{"formula": "ordered Al₀.₅Sc₀.₅N", "sg": "#12", "case": "-3% biaxial strain in the (100) plane", "xc": "r2SCAN-L", "ΔE vs. the undeformed cell [meV per atom]": 34.12, "average of the two in-plane principal stresses (tension taken as positive) [GPa]": -18.80}
{"formula": "Ga₄As₂BiP", "sg": "#82", "case": "-0.8% biaxial strain in the (110) plane", "xc": "AM05", "ΔE vs. the undeformed cell [meV per atom]": 1.262, "average of the two in-plane principal stresses (tension taken as positive) [GPa]": -1.043}
{"formula": "C40 CrSi2", "sg": "P6222", "case": "-1% biaxial strain in the (0001) plane", "xc": "PET-MAD-S 1.6 (machine-learned potential)", "ΔE vs. the undeformed cell [meV per atom]": 2.663, "average of the two in-plane principal stresses (tension taken as positive) [GPa]": -3.831}
{"formula": "CsAcF₄", "sg": "#123", "case": "+3% uniaxial strain along [001], other dimensions held", "xc": "PBEsol+SOC", "ΔE vs. the undeformed cell [meV per atom]": 4.288, "uniaxial stress (tension positive) [GPa]": 2.168}
{"formula": "HfZr₂S₂Se₄", "sg": "#156", "case": "+1.5% biaxial strain in the (0001) plane", "xc": "rev-vdW-DF2", "ΔE vs. the undeformed cell [meV per atom]": 4.833, "average of the two in-plane principal stresses (tension taken as positive) [GPa]": 2.086}
{"formula": "2H-tin disulfide", "case": "-4.5% biaxial strain in the (0001) plane", "xc": "r2SCAN+D3(BJ)", "ΔE vs. the undeformed cell [meV per atom]": 54.12, "average of the two in-plane principal stresses (tension taken as positive) [GPa]": -8.974}
{"formula": "Ga₄CO₄", "sg": "#82", "case": "+1.5% uniaxial strain along [110]", "xc": "DFT-PBEsol", "ΔE vs. the undeformed cell [meV per atom]": 1.055, "uniaxial stress (tension positive) [GPa]": 1.776}
{"formula": "KNaTeBr₆", "sg": "#149", "case": "-0.5% uniaxial strain along [11-20]", "xc": "DFT (r2SCAN)", "ΔE vs. the undeformed cell [meV per atom]": 0.028, "uniaxial stress (tension positive) [GPa]": -0.049}
{"formula": "Pt₂Au₃", "sg": "#166", "case": "+2% biaxial strain in the (0001) plane", "xc": "DFT (r2SCAN)", "remark": "doubtful", "ΔE vs. the undeformed cell [meV per atom]": 9.782}
{"formula": "GaAl2As2Sb", "sg": "Imm2", "case": "+3.6% biaxial strain in the (010) plane", "xc": "r2SCAN+D4", "ΔE vs. the undeformed cell [meV per atom]": 28.36, "average of the two in-plane principal stresses (tension taken as positive) [GPa]": 4.933}
{"formula": "Hf₂ZrSnSe₈", "sg": "#156", "case": "+3.6% shear strain between [11-20] and [0001]", "xc": "rVV10", "ΔE vs. the undeformed cell [meV per atom]": 1.017, "τ [GPa]": 0.344}
{"formula": "ordered Ga₀.₂₅Al₀.₇₅As₀.₇₅Sb₀.₂₅", "sg": "#156", "case": "+2.4% biaxial strain in the (0001) plane, other dimensions held", "xc": "DFT-PBEsol", "ΔE vs. the undeformed cell [meV per atom]": 13.18, "average of the two in-plane principal stresses (tension taken as positive) [GPa]": 3.418}
{"formula": "Na₂GeBr₂Cl₂", "sg": "#65", "case": "+3% uniaxial strain along [010]", "xc": "DFT-PBEsol", "ΔE vs. the undeformed cell [meV per atom]": 2.124, "uniaxial stress (tension positive) [GPa]": 0.826}
{"formula": "BeZnTe₂", "sg": "#115", "case": "+1.6% uniaxial strain along [110], other dimensions held", "xc": "DFT-PBEsol", "ΔE vs. the undeformed cell [meV per atom]": 1.521, "uniaxial stress (tension positive) [GPa]": 1.298}
{"formula": "AlGa₂P₂Sb", "sg": "#8", "case": "-2% biaxial strain in the (100) plane", "xc": "DFT-PBEsol", "ΔE vs. the undeformed cell [meV per atom]": 8.930, "average of the two in-plane principal stresses (tension taken as positive) [GPa]": -3.179}
{"formula": "2H-silicon carbide", "case": "+0.8% biaxial strain in the (11-20) plane", "xc": "WC", "ΔE vs. the undeformed cell [meV per atom]": 2.289, "average of the two in-plane principal stresses (tension taken as positive) [GPa]": 4.278}